According to DFT-r2SCAN, gamma-gallium monoselenide in R3m ((0001) plane strained biaxially by -1%) (remark: doubtful) has an electron effective mass m* of 0.33 mₑ. In experiments on unstrained GaSe (phase not stated), the electron mass is 1.6 m_e (along c, indirect-gap conduction band minimum).
According to DFT-PBEsol, AgAlPt2W12 in P2/m has an electronic DOS in a window of about ±0.4 eV centered on the Fermi energy of 0.720 states/eV per atom.
According to PET-OMAD-S (machine-learned potential), ordered Si0.5Ge0.5 in P6_3mc ((11-20) plane strained biaxially by -1.5%) has an energy relative to the unstrained structure of 4.700 meV atom⁻¹ and a direction-averaged in-plane stress σip (positive for tension) of -2.385 GPa.
According to DFT-PBE, FeMn3NiPd3 in Imm2 (uniaxially strained by -1.5% along [100]) (remark: not the ground state) has an electronic DOS in a window of about ±0.2 eV centered on the Fermi energy of 0.751 states/eV per atom, a spin polarisation in the vicinity of the Fermi level of -63.27 % and a maximum atom-resolved spin moment of 3.703 μB.